Task: estimate the HSE06 result for tetragonal (P42/nmc) HfO$_{2}$ with N on 1.56% and H on 1.56% of the anion sites (Hf$_{32}$O$_{62}$NH supercell, zero stress) (remark: not checked against measurements).
Answer: short lattice constant of the pseudocubic cell 5.059 Å, pseudocubic lattice parameter b$_{pc}$, with a$_{pc}$ ≤ b$_{pc}$ ≤ c$_{pc}$ 5.059 Å and pseudocubic long-axis length 5.178 Å